DFT results

| formula | space group | theory | bulk modulus B0 [GPa] |
|---|---|---|---|
| CaBaSi | Pnma, #62 | r²SCAN | 33 |